{"formula": "orthorhombic SmFeB4", "sg": "Pbam", "xc": "r2SCAN", "optical absorption per unit volume of a small spherical particle in water between 400 and 700 nm [μm²/μm³]": 15, "optical absorption per unit volume of a small spherical particle in water between 700 and 1350 nm [μm²/μm³]": 5.6}
{"formula": "trigonal Np2AsON", "sg": "P3m1", "xc": "r2SCAN", "ΔHf [eV/atom]": -2.13}
{"formula": "orthorhombic Na2AuBi", "sg": "Cmcm", "xc": "r2SCAN+rVV10", "ΔHf [eV/atom]": -0.41}
{"formula": "Zn2Ga5", "sg": "C2/c", "xc": "r2SCAN", "real part ε1 of the complex permittivity for 633 nm light": -34, "imaginary part of the dielectric constant at a wavelength of 633 nm": 28}
{"formula": "tetragonal IrAu3Zn4", "sg": "P4/mmm", "xc": "r2SCAN", "single-crystal elastic constant C11 [GPa]": 178, "single-crystal elastic constant C12 [GPa]": 145, "single-crystal elastic constant C13 [GPa]": 142, "single-crystal elastic constant C33 [GPa]": 166, "single-crystal elastic constant C44 [GPa]": 62.3, "single-crystal elastic constant C66 [GPa]": 69.8}
{"formula": "orthorhombic Y2Ag3Ga", "sg": "Pmm2", "xc": "r2SCAN", "reflectivity for light of wavelength 450 nm [%]": 43, "reflectivity for light of wavelength 550 nm [%]": 59, "reflectivity for light of wavelength 633 nm [%]": 63, "reflectivity for light of wavelength 650 nm [%]": 63}
{"formula": "monoclinic CaMg9Zn3", "sg": "C2/m", "xc": "r2SCAN", "optical absorption per unit volume of a small spherical particle in water between 400 and 700 nm [μm²/μm³]": 9.0, "optical absorption per unit volume of a small spherical particle in water between 700 and 1350 nm [μm²/μm³]": 2.2}
{"formula": "Lu3RuO7", "sg": "Amm2", "xc": "r2SCAN", "electron band mass [mₑ]": 4.20}